wurtzite GaN in P63mc, interstitial Fe, charge +3, spin 5/2, about C3v symmetry, nucleus: Ga with 4 N at 1.93 to 2.05 Å, 3.99 Å from the atom with the most spin, mean of 3 alike
functional: HSE06
remark: the isotropic part lacks core polarization
principal value of A(⁶⁹Ga) closest to zero: 7.53 MHz
middle principal value of A(⁶⁹Ga) by magnitude: 7.54 MHz
⁶⁹Ga A-tensor eigenvalue of largest magnitude: 13.3 MHz